Within DFT (LDA), α-manganese monosulfide (remark: not the ground state) is found to have a N(E) within ~0.2 eV of EF of 0.664 states/eV per atom, an average Fermi velocity of 5.235 10⁵ m/s, a spin polarisation in the vicinity of the Fermi level of -20.70 % and a maximum site-projected spin moment of 3.856 Bohr magnetons. In the lab, it shows an ordered moment of 5 μB (α, for Mn, 4.2 K).

Within DFT-PBEsol, V3Fe (Fm-3m) (on the lattice of V3Mo) is found to have a N(E) within ~0.2 eV of EF of 0.816 states/eV per atom, an average Fermi velocity of 3.322 10⁵ m/s and a maximum site-projected spin moment of 0.001 Bohr magnetons.